Calculated properties

r²SCAN+rVV10 predicts that PdSr8N4 in R-3m has a mean Bader basin volume V_Bader of Sr of 25.9 Å3, a mean Bader basin volume V_Bader of Pd of 63.4 Å3 and a mean Bader basin volume V_Bader of N of 22.0 Å3.

r2SCAN meta-GGA gives Pd4Ca2SbAs3 in P-4m2 a mean Bader basin volume V_Bader of Ca of 14.3 Å3, a mean Bader basin volume V_Bader of Pd of 20.7 Å3, a mean Bader basin volume V_Bader of Sb of 23.6 Å3 and a mean Bader basin volume V_Bader of As of 21.4 Å3.

r²SCAN+rVV10 predicts that Tl2CuRhBr6 in Fm-3m has a mean Bader basin volume V_Bader of Tl of 30.3 Å3, a mean Bader basin volume V_Bader of Cu of 11.8 Å3, a mean Bader basin volume V_Bader of Rh of 14.8 Å3 and a mean Bader basin volume V_Bader of Br of 29.2 Å3.

r2SCAN meta-GGA gives Pt5RhNb6 in Immm a mean Bader basin volume V_Bader of Nb of 13.3 Å3, a mean Bader basin volume V_Bader of Rh of 16.9 Å3 and a mean Bader basin volume V_Bader of Pt of 19.2 Å3.

r²SCAN+rVV10 predicts that NiCa3Sb3 in C2/m has a mean Bader basin volume V_Bader of Ca of 14.9 Å3, a mean Bader basin volume V_Bader of Ni of 18.3 Å3 and a mean Bader basin volume V_Bader of Sb of 39.1 Å3.

r2SCAN meta-GGA gives Ti3HfAs2P2 in P3m1 a mean Bader basin volume V_Bader of Hf of 13.3 Å3, a mean Bader basin volume V_Bader of Ti of 10.0 Å3, a mean Bader basin volume V_Bader of As of 24.1 Å3 and a mean Bader basin volume V_Bader of P of 21.7 Å3.

r2SCAN meta-GGA predicts that SnIrEr in P-62m has a mean Bader basin volume V_Bader of Er of 15.1 Å3, a mean Bader basin volume V_Bader of Ir of 25.8 Å3 and a mean Bader basin volume V_Bader of Sn of 20.9 Å3.

r2SCAN meta-GGA gives Ir4Ca3Ge4 in I-43m a mean Bader basin volume V_Bader of Ca of 14.3 Å3, a mean Bader basin volume V_Bader of Ir of 24.5 Å3 and a mean Bader basin volume V_Bader of Ge of 19.2 Å3.

r²SCAN+rVV10 predicts that GaTl4I5 in I4 has a mean Bader basin volume V_Bader of Tl of 33.4 Å3, a mean Bader basin volume V_Bader of Ga of 26.0 Å3 and a mean Bader basin volume V_Bader of I of 49.0 Å3.

r²SCAN+rVV10 predicts that Ca2Ba2Sb2O in I4/mmm has a mean Bader basin volume V_Bader of Ba of 29.8 Å3, a mean Bader basin volume V_Bader of Ca of 14.0 Å3, a mean Bader basin volume V_Bader of Sb of 52.5 Å3 and a mean Bader basin volume V_Bader of O of 17.4 Å3.

r2SCAN meta-GGA gives InCuS2 in R3m a mean Bader basin volume V_Bader of Cu of 13.5 Å3, a mean Bader basin volume V_Bader of In of 15.4 Å3 and a mean Bader basin volume V_Bader of S of 24.7 Å3.

r2SCAN meta-GGA predicts that Ir6Ru5Cr in Cmmm has a mean Bader basin volume V_Bader of Cr of 9.1 Å3, a mean Bader basin volume V_Bader of Ru of 12.9 Å3 and a mean Bader basin volume V_Bader of Ir of 15.3 Å3.